Calculated properties

| compound | space group | system | method | remark | result |
|---|---|---|---|---|---|
| CsRbCl2 | P4/mmm | - | LDA | - | volume 29.4 Å³ per atom |
| TaNb4 | I4/m | - | r²SCAN | - | calculated energy band gap 0.00 eV |
| BaCaAuGa | R3m | same cell size and shape as BaCaIrGa | GGA-PBEsol | doubtful | average Fermi velocity 3.226 10⁵ m/s |
| SnSeS | P2/m | - | r2SCAN+rVV10 | - | density 5.071 g cm⁻³; nearest-neighbor distance averaged over all atoms 2.621 angstrom; mean bond length at the Se site for 3-fold coordination 2.691 angstrom; mean bond length at the S site for 3-fold coordination 2.592 angstrom |
| BaSrCaMoO6 | F-43m | - | r²SCAN | without LO-TO splitting | highest Γ-point phonon frequency 833 1/cm |
| ZnPbF6 | R-3 | +3% uniaxial strain along [1-100] | PBE0+SOC | - | lowest ω_opt(Γ) (< 0 if imaginary) 76.10 1/cm |
| Rb2NaKH4 | Cmmm | - | WC | - | electron band mass 0.50 m₀ |
| MgCdAl4O8 | F-43m | - | GGA-PBEsol | doubtful | harmonic average of the effective mass of holes over crystal directions 1.067 m₀ |
| ZrTiTe4 | P2/m | - | HSE06+D3(BJ) | - | electronic DOS in a window of about ±0.2 eV centered on the Fermi energy 0.228 states/eV per atom |
| PdAgO2 | Pmmm | ε_biax = -1% in the (001) plane | GGA-PBEsol | without LO-TO splitting | highest Γ-point phonon frequency 541 1/cm |
| LiIrBi2O6 | R3 | -3.6% biaxial strain parallel to (11-20), zero out-of-plane strain | mBEEF | - | calculated energy band gap 0.00 eV |
| Ag2SnPbBr6 | Cm | - | r²SCAN | - | d_min(Br–first shell) 2.638 angstrom; maximum distance from Br to its first-shell neighbors 3.357 angstrom |